First-principles data

| Formula | Symmetry | Method | Remark | Net moment [μB per atom] |
|---|---|---|---|---|
| K2CuMnF6 | P4/mmm | r2SCAN+U | - | 0.40 |
| Mn3Sb2Te2 | #12 | PBE | - | 0.00 |
| Sc3Al8Si | P4/mmm | PBE | - | 0.00 |
| Fe2OF4 | I4/mmm | r2SCAN+U | - | 0.00 |
| NiRh | #123 | PBEsol | - | 0.00 |
| LaZnGeH | #129 | PBE | - | 0.00 |
| aluminium orthoborate (AlBO3) | #14 | r2SCAN | - | 0.00 |
| TlYTe2 | P-3m1 | r2SCAN+rVV10 | - | 0.00 |
| DyRh3B2 | #191 | PBE | 4f moments left out | 0.00 |
| Zn2(OH)4·5H2O | #1 | r2SCAN+rVV10 | - | 0.00 |
| magnesium thioindate (MgIn2S4) | #74 | r2SCAN+rVV10 | - | 0.00 |
| Mn2O3(OH) | Pmc21 | r2SCAN+U | - | 0.00 |
| potassium monoferrite (KFeO2) | #33 | r2SCAN+U+rVV10 | - | 0.00 |
| RbPbSb | #186 | r2SCAN+rVV10 | - | 0.00 |
| K2CoCl6 | #225 | PBE | - | 0.11 |
| NaMgCl3 | #148 | r2SCAN | - | 0.00 |
| V2SiO4 | #227 | PBE | - | 0.00 |
| Li7Co4O12 | #5 | r2SCAN+U | the magnetic order is undecided | 0.13 |
| tellurium (Te) | #142 | PBE | - | 0.00 |
| Ti3ZnGa2Al4 | #65 | r2SCAN | - | 0.00 |
| TaCoRhAl | #216 | r2SCAN | - | 0.50 |
| NaCuBe2O4 | #12 | r2SCAN+rVV10 | - | 0.00 |
| CsH2AsO4 | Fdd2 | PBE | - | 0.00 |
| Cs4CoO2Te | #44 | r2SCAN | - | 0.00 |